Computed values

We ran DFT (r2SCAN) on tetragonal Sr2SF2 in I4/mmm (remark: doubtful) and found that its hole mass (harmonic mean over directions) is 1.105 m_e.
We ran mBJ on tetragonal YScV2O8 in I-4m2 and found that its hole mass (harmonic mean over directions) is 5.186 m_e.
We ran mTASK on BaCaMg4Sb2Bi2 in Cm and found that its hole mass (harmonic mean over directions) is 0.278 m_e.
When orthorhombic CdMgSeTe in I2_12_12_1 is calculated with PBEsol+D3(BJ), the hole mass (harmonic mean over directions) is 0.315 m_e.
When rhombohedral CaIn2TiO6 in R3 is calculated with DFT (r2SCAN) (remark: doubtful), the hole mass (harmonic mean over directions) is 3.902 m_e.
When monoclinic Cd2Si2As3N in C2 is calculated with HISS, the hole mass (harmonic mean over directions) is 0.577 m_e.
When orthorhombic B4PAs2Sb in Pmm2 is calculated with SCAN+rVV10, the hole mass (harmonic mean over directions) is 0.238 m_e.
We ran DFT (r2SCAN) on rhombohedral AuIrTe2 in R-3m and found that its hole mass (harmonic mean over directions) is 0.780 m_e.
We ran r2SCAN+D3(BJ)-ATM on rhombohedral Mg3InGaO6 in R3m (remark: doubtful) and found that its hole mass (harmonic mean over directions) is 2.215 m_e.
When monoclinic HfPbGe2O8 in P2/m is calculated with DFT (PBEsol), the hole mass (harmonic mean over directions) is 1.587 m_e, the shear modulus (Hill average) is 89.17 GPa, the Young's modulus (Hill average) is 232.6 GPa, the Poisson's ratio (Hill average) is 0.304 and the longitudinal speed of sound in a polycrystal is 6.279 km/s.
We ran TASK on tetragonal SnGe2SiTe8 in P-4 and found that its hole mass (harmonic mean over directions) is 0.399 m_e.
When ZnIn4P4S in R3m is calculated with DFT (PBEsol), the hole mass (harmonic mean over directions) is 0.159 m_e, the shear modulus (Hill average) is 31.31 GPa, the Young's modulus (Hill average) is 81.22 GPa, the elastic constant C11 is 115.4 GPa and the elastic constant C12 is 46.00 GPa.
When tetragonal SrIn2Se4 in I422 is calculated with DFT (PBEsol), the hole mass (harmonic mean over directions) is 0.664 m_e, the shear modulus (Hill average) is 17.75 GPa, the Young's modulus (Hill average) is 44.74 GPa, the elastic constant C11 is 46.78 GPa and the elastic constant C12 is 20.34 GPa.
When monoclinic ZnIn2Te2Se2 in C2 is calculated with DFT (LDA), the hole mass (harmonic mean over directions) is 0.169 m_e.
We ran rVV10 on monoclinic V4I5Br3 in Cm (remark: not the ground state; doubtful) and found that its hole mass (harmonic mean over directions) is 2.964 m_e.
When TiSiO4 in C2221 is calculated with DFT (PBEsol) (remark: doubtful), the hole mass (harmonic mean over directions) is 1.628 m_e.
We ran DFT (r2SCAN) on CoAsS4 in C2/m and found that its hole mass (harmonic mean over directions) is 0.891 m_e.
We ran optB88-vdW on monoclinic Pb5STe4 in C2/m (remark: doubtful) and found that its hole mass (harmonic mean over directions) is 0.140 m_e.
We ran TM on Mg2SeI2 in P-3m1 and found that its hole mass (harmonic mean over directions) is 0.575 m_e.
When rhombohedral CaHgBr2 in R-3m is calculated with MS-PBEl (remark: doubtful: it relaxed to a cell whose proportions differ from the given one's by over 8%), the hole mass (harmonic mean over directions) is 1.716 m_e.
When trigonal ZrHf2SSe5 in P3m1 is calculated with TM, the hole mass (harmonic mean over directions) is 0.278 m_e.
When GaSc2Al3N6 in P3m1 is calculated with TASK, the hole mass (harmonic mean over directions) is 0.787 m_e.
We ran r2SCAN+SOC on tetragonal Cu4TiTe4 in I-42m (remark: doubtful) and found that its hole mass (harmonic mean over directions) is 0.890 m_e.
When rhombohedral NaLaIn2Cl6 in R3 is calculated with DFT (r2SCAN), the hole mass (harmonic mean over directions) is 3.592 m_e.
When monoclinic Sr4Te2Br3Cl in Cm is calculated with rVV10 (remark: doubtful), the hole mass (harmonic mean over directions) is 0.713 m_e.
We ran r2SCAN+rVV10 on monoclinic NiS6F2 in C2/m and found that its hole mass (harmonic mean over directions) is 1.321 m_e.
When ScInAl2N4 in R3m is calculated with DFT (LDA), the hole mass (harmonic mean over directions) is 0.703 m_e.
We ran DFT (r2SCAN) on monoclinic CsRbK2Cl4 in P2/m (remark: doubtful) and found that its hole mass (harmonic mean over directions) is 1.936 m_e.
When triclinic PN2Br5 in P1 is calculated with rVV10 (remark: doubtful), the hole mass (harmonic mean over directions) is 3.106 m_e.
When tetragonal KLiMgS2 in I-4m2 is calculated with TASK, the hole mass (harmonic mean over directions) is 1.236 m_e.
We ran DFT (r2SCAN) on monoclinic Na4AuI2Cl in P2/m and found that its hole mass (harmonic mean over directions) is 0.828 m_e and its highest zone-centre vibration of the computed cell is 195.0 cm⁻¹.
When Ca2PCl in R-3m is calculated with DFT (PBEsol), the hole mass (harmonic mean over directions) is 0.692 m_e, the shear modulus (Hill average) is 23.58 GPa, the Young's modulus (Hill average) is 58.84 GPa, the elastic constant C11 is 80.94 GPa and the elastic constant C12 is 25.31 GPa.